Computed values

compound	system	theory	remark	result
H/Si(110) (H-capped everywhere but the reacting site)	band of the Si-H stretch of SiH bonded to three Si (2 modes per cell) at the reacting site before the step Si2H6(g) → SiH3* + SiH3* (at two bonded surface atoms (bare Ge and bare Ge)), in-plane cell area of 1.3 nm²	GGA-PBEsol	not checked against measurements; rough, from few k-points	infrared intensity (per cell, summed over both in-plane directions) 160 km/mol
low-cristobalite SiO₂(101) (single-silanol coverage: 4.9 nm⁻²)	band of the umbrella of CH3 bonded to N (2 modes per cell) at the reacting site after the step O-H* + Mo(NtBu)2(NMe2)2 → O-Mo(NtBu)2(NMe2)* + HNMe2, in-plane cell area of 1.6 nm²	r²SCAN+rVV10	not checked against measurements; the product may have lower forms	infrared intensity (per cell, field normal to the surface) 0.7 km/mol